gas-phase reaction Ru(TMM)(CO)$_{2}$ + NH$_{3}$ → RuH(NH$_{2}$)(TMM)(CO)$_{2}$, tmm: trimethylenemethane by transition-state theory with Eckart tunneling on r²SCAN-D4//ωB97X-D3(BJ) (remark: the same calculation in ωB97M-V missed its lab check on rates; may be far slower at low pressure; the pair may be trapped as a complex) → log10(k$_{∞}$/cm³ molecule⁻¹ s⁻¹) at 100 °C -24.5, log10(k$_{∞}$/cm³ molecule⁻¹ s⁻¹) at 200 °C -22.2, log10(k$_{∞}$/cm³ molecule⁻¹ s⁻¹) at 300 °C -20.6, log10(k$_{∞}$/cm³ molecule⁻¹ s⁻¹) at 400 °C -19.5
polar orthorhombic ZrO$_{2}$ (space group 29) with cation-site Be at 3.12% and compensating O vacancies on 1.56% of the O sublattice, relaxed lattice parameters and positions (zero stress), one Zr$_{31}$BeO$_{63}$ SQS, no configurational averaging by HSE06 (remark: not checked against measurements) → computed E$_{gap}$ (counting any defect levels) 5.3 eV
OH-terminated amorphous SiO$_{2}$ (4.1 OH nm⁻²), reaction [C4H9O3P]H* + HfCp2Me2 → [C4H9O3P]Hf(C5H5)2Me* + CH4 (HfCp2Me2 = bis(cyclopentadienyl)dimethylhafnium) at a full inhibitor layer of butylphosphonic acid (bound by BuPO3H2 + OH* → PC4H10O3* + H2O; 3.4 per nm²), 1.45 nm² slab cell, gas phase at 10 Pa by transition-state theory on HSE06-D3(BJ)//r²SCAN+rVV10 (remark: not checked against measurements; one patch of a glass that a learned potential made; the slab has a lower form; with estimated vibrations) → common logarithm of the net per-site reaction rate in s⁻¹ at 150 °C, competition from other reactions ignored -0.3, common logarithm of the net per-site reaction rate in s⁻¹ at 250 °C, competition from other reactions ignored -0.6, common logarithm of the net per-site reaction rate in s⁻¹ at 350 °C, competition from other reactions ignored -0.7
gaseous La(SiH3)Cl2, name: dichloro(silyl)lanthanum by binary-encounter-Bethe (BEB) theory on Hartree-Fock orbitals with an ωB97M-V threshold (remark: not checked against measurements; Hartree-Fock's electronic state may differ from DFT's) → total EI cross section (10 eV) 0.448 Å², total EI cross section (12 eV) 1.02 Å², total EI cross section (15 eV) 3.70 Å², total EI cross section (20 eV) 7.85 Å², total EI cross section (30 eV) 12.6 Å², total EI cross section (50 eV) 16.0 Å²
an isolated pair of neutral Rh and Ta atoms, lowest electronic state found, relative to the separate atoms by scalar-relativistic ωB97M-V (remark: not checked against measurements) → potential energy of interaction with the atoms 0.35 Å apart 10879.6 eV, potential energy of interaction with the atoms 0.4 Å apart 7435.5 eV, potential energy of interaction with the atoms 0.45 Å apart 5163.5 eV, potential energy of interaction with the atoms 0.5 Å apart 3627.6 eV, potential energy of interaction with the atoms 0.6 Å apart 1929.7 eV, potential energy of interaction with the atoms 0.7 Å apart 1095.8 eV
Sc-doped m-ZrO$_{2}$ (P21/c), 6.25 cat% Sc, with 1.56% compensating O vacancies, coherent with the (001) plane of the polar phase at +3% biaxial strain, in its own most stable orientation, one SQS supercell (Zr$_{30}$Sc$_{2}$O$_{63}$) by r²SCAN+rVV10 → crystal density 5.589 g/cm^3, effective phonon frequency of the polar modes 341 1/cm
tetragonal hafnium silicate (space group I4$_{1}$/amd), hafnium monovacancy adjacent to a phosphorus-for-silicon substitution, defect charge -1, C1 point symmetry by RPBE at r²SCAN's lattice (remark: further local modes may be missing) → average P–O bond length over 4 bonds to the defect P 1.553 Å, O–O bond length at the defect 1.500 Å
wurtzite Ga0.75Sc0.25N with compensating vacancies on 4.17% of the cation sites and compensating vacancies on 4.17% of the N sites, stress-free, one quasi-random Ga34Sc12N46 cell, uniform polarization reversal through the layered hexagonal structure by HSE06 on r²SCAN+rVV10 geometries (remark: includes an atom's hop to another site) → computed E$_{gap}$ (at the transition state) 1.6 eV
fcc Ir Σ5 (310)[001] symmetric tilt grain boundary with O segregant, solute coverage 1.07 atoms/nm² by RPBE (remark: the same calculation in r2SCAN missed its lab check) → strongest-binding-site segregation energy, relative to the most stable site in bulk Ir (negative if bound) -1.26 eV
monoclinic zirconium dioxide (space group P2$_{1}$/c), arsenic-for-zirconium substitution, charge state -1, free-carrier scattering neglected, defect concentration 1 × 10²⁰ cm⁻³ by PBEsol (partly with r²SCAN force constants) + T-matrix and Boltzmann transport (remark: the same calculation in r2SCAN missed its lab check on dopants that give free carriers; the host's anharmonic force constants fit less well than usual) → mean phonon-defect scattering rate at 1.5 THz (mass perturbation only) 0.017 ns⁻¹, mean phonon-defect scattering rate at 2 THz (mass perturbation only) 0.056 ns⁻¹, mean phonon-defect scattering rate at 3 THz (mass perturbation only) 0.41 ns⁻¹, mean phonon-defect scattering rate at 4 THz (mass perturbation only) 1.4 ns⁻¹, mean phonon-defect scattering rate at 6 THz (mass perturbation only) 4.1 ns⁻¹, mean phonon-defect scattering rate at 8 THz (mass perturbation only) 4.7 ns⁻¹
H/Si(111) at 1 ML coverage (one H atop each surface Si), band of the Si-H stretch of SiH bonded to three Si (the higher in wavenumber of 2 such; 3 modes per cell) at the reacting site after the step Si-H* + SiMe3(NMe2) → Si-SiMe3* + HNMe2, cell area 1.2 nm² by r²SCAN+rVV10 (remark: the product may have lower forms) → intensity-weighted band center in the harmonic approximation 2178 1/cm, anharmonic vibrational frequency in the Morse approximation 2100 1/cm, harmonic freq. (deuterated, H → D) 1565 1/cm
gas-phase reaction AsH2(iBu) → AsH + isobutane by CCSD(T)//PBE0-D3(BJ) (remark: not checked against measurements) → ΔrH(298 K) 119.7 kJ mol⁻¹
Al(CH$_{3}$)$_{3}$Cl adsorbate on Ru(0001) by RPBE//rev-vdW-DF2 (remark: the same calculation in rev-vdW-DF2 missed its lab check; a bond is so stretched that an adsorbate may be little more than its pieces; some starts fell apart, so it may be short-lived) → formation energy referenced to solid Al and gas-phase CH$_{4}$, HCl and H$_{2}$ 0.23 eV
Ti substituting for Si at the coincidence interface of C54 TiSi2(001) with Ti-terminated TiN(111), 1 antisite per 1.38 nm², 7:19 surface-cell coincidence, twist 4.2°, TiN strain -3.1% and -3.6%, axes set so that a < b < c by r2SCAN (remark: this method missed its lab check; an idealized interface, with no sites tried inside the TiN; a lower, rearranged form isn't counted; may not be fully relaxed; the host has moments that may be an artifact; the interface was relaxed in a higher electronic state; the conductor would break within itself first) → ΔW$_{sep}$ per antisite (Rice–Wang), antisite on the TiSi$_{2}$ fracture surface, negative if embrittling -0.86 eV, areal change in work of separation, antisite atom on the TiSi$_{2}$ fracture surface -0.10 J/m2
amorphous mixed oxide of indium, gallium and zinc in the atomic proportions 5:1:6, In atom (bonded to 6 O at 2.13 to 2.24 Å), sample 2, generated by quenching, no defect introduced by r2SCAN (remark: such values missed their lab check, which had only other elements; a learned potential made the glass) → ¹¹⁵In quadrupolar coupling constant C_Q 80 MHz, EFG asymmetry parameter η 0.88
polar orthorhombic Hf$_{0.5}$Zr$_{0.5}$O$_{2}$ (space group 29) with cation-site Mg at 3.12% and compensating O vacancies on 1.56% of the O sublattice, ε$_{biax}$ = 0%, (111) film, one Zr$_{16}$Hf$_{15}$MgO$_{63}$ SQS, monodomain, axes: 1 long, 3 along P (P = 0 in fluorite) by r²SCAN+rVV10 (remark: not checked against measurements) → piezoelectric constant e$_{33}$ -1.36 C/m2, piezoelectric constant e$_{31}$ -1.44 C/m2, piezoelectric constant e$_{32}$ -1.58 C/m2, piezoelectric constant e$_{15}$ -0.23 C/m2, piezoelectric constant e$_{24}$ 0.67 C/m2
amorphous indium-gallium oxide (1:1 In:Ga), In atom (neighbours O at 2.03, 2.05, 2.13 and 2.17 Å; nearest metal Ga at 3.29 Å; 4.56 Å from the defect) at an O vacancy holding two H (charge +1; as H2; the missing O was bonded to 3 Ga; nearest metals Ga at 1.8 Å, Ga at 2.2 Å, Ga at 2.3 Å, Ga at 3.3 Å and In at 3.4 Å) by HSE06 on r²SCAN geometries (remark: a learned potential made the glass; it may ionize in a larger cell; this form is never the stable one in HSE06) → site-projected s spin magnetisation (PAW sphere) 0.002 electrons, p-electron spin moment of the atom within its PAW sphere 0.000 electrons, d-projected spin population within the atomic PAW sphere 0.000 electrons
SiH$_{2}$I adsorbate on Mo(110) by RPBE//rev-vdW-DF2 (remark: the same calculation in rev-vdW-DF2 missed its lab check; some starts fell apart, so it may be short-lived) → E$_{form}$ (ref. SiH$_{4}$(g), HI(g), H$_{2}$(g)) -2.31 eV
the gas-phase reaction Nb(NEt2)5 → NbH(NEt2)4 + EtN=CHMe by ωB97M(2)//PBE0-D3(BJ) (remark: not checked against measurements) → enthalpy of activation at 298 K (one step) 140.2 kJ mol⁻¹
substitutional Sn at the Pt site 4.0 Å below the Si-terminated PtSi(011) surface, b < a < c setting by r²SCAN+rVV10 on rescaled rev-vdW-DF2 geometries (remark: the same calculation in rev-vdW-DF2 missed its lab check on pure metals; metastable, as a structure with a displaced host atom lies lower) → energy to substitute tin for platinum, with solid α-tin and solid platinum as reservoirs 4.14 eV
isolated GeO$_{2}$(001) slab of 8 cation planes built from the α-PbO$_{2}$-like Pbcn phase, bare slab, Miller indices for a 4.3 × 5.3 × 4.8 Å cell by one-shot HSE06 on r²SCAN+rVV10 orbitals and geometries (remark: not checked against measurements) → surface energy (mean of both faces) 1.3 J/m2, total energy minus that of the bulk rutile (P42/mnm) phase 349.2 meV per cation, energy of the parent bulk crystal relative to bulk rutile (P42/mnm) 115 meV per cation
the reactant complex of the gas-phase ligand exchange MoO2Cl2 + Al(CH3)3 → MoO2(CH3)Cl + Al(CH3)2Cl, singlet by ωB97M-V//ωB97X-D3(BJ) (remark: not checked against measurements) → enthalpy relative to the separated reactants at 298 K -38.0 kJ mol⁻¹
cubic nickel disilicide (space group Fm$\bar{3}$m), cleavage on the (110) plane, fluorite structure, cleaved between atomic layers 1.90 Å apart, both surfaces terminated by Ni and Si by r2SCAN (remark: not checked against measurements) → ideal work of separation to form two surfaces relaxed with (1×1) periodicity 2.48 J/m2, unrelaxed work of separation (both surfaces combined) 2.76 J/m2, peak tensile stress in unrelaxed cleavage 23.9 GPa, separation δ at maximum traction 0.45 Å, unrelaxed work of separation per bond broken 0.44 eV
isolated system of one neutral iodine atom and one neutral barium atom, lowest potential curve found, separated-atom asymptote set to zero by scalar-relativistic CCSD(T) (remark: not checked against measurements) → potential energy of interaction with the atoms 1 Å apart 353.3 eV, potential energy of interaction with the atoms 1.1 Å apart 242.6 eV, potential energy of interaction with the atoms 1.2 Å apart 171.0 eV, potential energy of interaction with the atoms 1.3 Å apart 122.3 eV, potential energy of interaction with the atoms 1.4 Å apart 87.96 eV, potential energy of interaction with the atoms 1.5 Å apart 63.57 eV